Computed values

Formula, Symmetry, Case, Theory, Remark, EPC constant λ, Mean free path of electrons at 300 K [nm]
Ru2Pt, No. 15, -, r²SCAN, -, 0.554, 4.193
Sr2ZnAl6, No. 12, -, r²SCAN, -, 0.425, 8.551
β-zirconium monosilicide, No. 63, -, r²SCAN, -, 0.168, 19.06
InAl3N2As2, No. 156, +1% biaxial (11-20) strain at constant perpendicular cell length, PBEsol, doubtful, 0.163, 20.66